Simulation summary

Calculations on the reaction TiBr2* + H* → TiBr* + HBr* on Al-terminated Al3Ti(110) with rev-vdW-DF2 yield a TS Ti···Br distance (bond cleavage) of 3.39 angstrom, a Br-H bond length in the transition state (forming bond) of 1.45 angstrom, a magnitude of the imaginary frequency at the transition state in the rigid-slab approximation of 25 cm^-1, a Bader charge on the adsorbate in the transition state (net) of 0.38 e and a ZPE correction to the forward barrier of -0.01 eV.
With rev-vdW-DF2, we obtain for the Al-terminated γ-TiAl(110) surface reaction TiBr4* + Al(CH3CH(CH2)CH3)3* → TiBr3* + Al(CH3CH(CH2)CH3)3Br* (remark: the saddle is only one stage's, and another may be higher; DFT didn't follow the whole path) a TS Ti···Br distance (bond cleavage) of 3.26 angstrom, an Al-Br bond length in the transition state (forming bond) of 2.77 angstrom, a magnitude of the imaginary frequency at the transition state in the rigid-slab approximation of 37 cm^-1, a Bader charge on the adsorbate in the transition state (net) of -1.77 e and a ZPE correction to the forward barrier of -0.04 eV.